With r2SCAN+rVV10, we obtain for single Ru atom on freestanding pristine monolayer 1H-MoSe2 (remark: not checked against measurements) a penetration barrier through the sheet from the landing site of 1.24 eV.
With RPBE on r2SCAN+rVV10 geometries, we obtain for single Ga atom on freestanding pristine monolayer 1H-MoTe2 (remark: not checked against measurements) a penetration barrier through the sheet from the landing site of 2.27 eV.
Calculations on one Li adatom on free-standing monolayer 1H-MoS2 with one Mo replaced by Nb with rev-vdW-DF2 on r2SCAN+rVV10 geometries (remark: not checked against measurements) yield a penetration barrier through the sheet from the landing site of 5.58 eV.
With rev-vdW-DF2 on r2SCAN+rVV10 geometries, we obtain for one Pt adatom on free-standing monolayer 1H-MoS2 with two S vacancies, one per face at the closest possible separation, under 6% biaxial tensile strain (remark: not checked against measurements) a penetration barrier through the sheet from the landing site of 0.00 eV and an E_b for penetration through the sheet, from the most stable site of 0.05 eV.
With r2SCAN+rVV10, we obtain for single Cu atom on freestanding pristine monolayer 1H-WS2 (remark: not checked against measurements) a penetration barrier through the sheet from the landing site of 4.47 eV.
Calculations on one Si atom on free-standing graphene with a divacancy with rev-vdW-DF2 on r2SCAN+rVV10 geometries (remark: r2SCAN+rVV10 missed the one such barrier measured; a trap on the path costs more to leave; only between two bound sites, not for getting free; partly strain, at r2SCAN+rVV10's lattice constant) yield a penetration barrier through the sheet from the landing site of 0.43 eV.
Calculations on an isolated Ni atom on suspended single-layer h-BN containing a V_B, strained 6% biaxially in tension with HSE06+rVV10 on r2SCAN+rVV10 geometries (remark: not checked against measurements; the top is a crossing of two electronic states; leaving the opening costs more; this method shows no barrier at that structure) yield a penetration barrier through the sheet from the landing site of -0.04 eV.
With r2SCAN+rVV10 on rev-vdW-DF2 geometries, we obtain for one Sr atom on free-standing monolayer 1H-TaS2 with two S vacancies, one in each face and as close as they can be (remark: not checked against measurements; noisy, as this method makes the sheet falsely magnetic) a penetration barrier through the sheet from the landing site of 3.98 eV.
Calculations on one Fe atom on free-standing monolayer h-BN with a V_B + 3 O complex (single B vacancy, 3 rim atoms replaced by O) with HSE06+rVV10 on r2SCAN+rVV10 geometries (remark: not checked against measurements; assumes that the spin changes freely) yield a penetration barrier through the sheet from the landing site of 2.67 eV.
With RPBE on r2SCAN+rVV10 geometries, we obtain for isolated W atom on defective free-standing ML 1H-MoSe2 (one V_Se, upper Se sublayer) (remark: not checked against measurements; assumes that the spin changes freely) a top-to-bottom penetration barrier (E_b) from the as-landed adsorbed state of 3.69 eV and a through-layer migration barrier for an atom landing on the lower face, relative to its landing site of 2.54 eV.
With r2SCAN+rVV10, we obtain for Ag/1H-MoS2 free-standing monolayer with a four-S vacancy cluster made of two adjacent empty columns (one Ag atom) (remark: not checked against measurements) a penetration barrier through the sheet from the landing site of 2.89 eV.
Calculations on single Hf atom on freestanding 1H-WS2 monolayer with two adjacent S vacancies in the top S layer with r2SCAN+rVV10 (remark: not checked against measurements; from below, a trap on the path costs more to leave) yield a top-to-bottom penetration barrier (E_b) from the as-landed adsorbed state of 4.60 eV and a through-layer migration barrier for an atom landing on the lower face, relative to its landing site of 0.95 eV.
With r2SCAN+rVV10, we obtain for one Sb atom on free-standing graphene with a divacancy (remark: not checked against measurements; leaving the opening costs more) a penetration barrier through the sheet from the landing site of 0.99 eV.
Calculations on one Ni atom on defect-free freestanding single-layer GaSe with HSE06+rVV10 on r2SCAN+rVV10 geometries (remark: not checked against measurements; a trap on the path costs more to leave) yield a penetration barrier through the sheet from the landing site of 0.64 eV.
Calculations on single Fe atom on freestanding pristine monolayer 1H-MoTe2 with RPBE on r2SCAN+rVV10 geometries (remark: not checked against measurements; a trap on the path costs more to leave; assumes that the spin changes freely) yield a penetration barrier through the sheet from the landing site of 0.80 eV.
Calculations on an Ir adatom on a free-standing 1H-MoS2 monolayer with a single top-side S vacancy, biaxially stretched by 6% with r2SCAN+rVV10 (remark: not checked against measurements) yield a top-to-bottom penetration barrier (E_b) from the as-landed adsorbed state of 1.10 eV and a through-layer migration barrier for an atom landing on the lower face, relative to its landing site of 0.80 eV.